Computed values

When Al6P3As2Sb (P-4m2, tetragonal) is calculated with DFT-PBEsol, the hole mass (harmonic mean over directions) is 0.370 m_e, the shear modulus (Hill average) is 39.88 GPa, the Young's modulus (Hill average) is 101.7 GPa, the elastic constant C11 is 137.4 GPa and the elastic constant C12 is 32.05 GPa.
When Li2PbGeSeS3 (Cm, monoclinic) is calculated with MS0, the hole mass (harmonic mean over directions) is 0.467 m_e and the energy of mixing from Li2PbGeSe4 and Li2PbGeS4 in the I-42m structure is 0.714 meV/atom.
We ran DFT-r2SCAN on PoAlGaSe4 (I-4) and found that its hole mass (harmonic mean over directions) is 0.833 m_e.
We ran DFT-PBEsol on SrLuAuS3 (Cmcm) and found that its hole mass (harmonic mean over directions) is 0.506 m_e, its shear modulus (Hill average) is 24.45 GPa, its Young's modulus (Hill average) is 64.92 GPa, its Poisson's ratio (Hill average) is 0.328 and its longitudinal speed of sound in a polycrystal is 3.643 km/s.